Calculated properties

crystal, theory, remark, thermochemical threshold energy at 0 K [eV]
electron-impact ion-pair formation from gas-phase AlH2I giving AlH2⁺ and I⁻, B2GP-PLYP-D3(BJ)//ωB97X-D3(BJ), not checked against measurements, 7.75